Calculated properties

Σ9 (114)[1-10] symmetric tilt grain boundary in bcc Nb / r²SCAN (remark: this method missed its lab check; a lower structure may exist) / specific grain boundary energy: 1.199 J m-2 / excess volume per unit interface area: 0.09 Å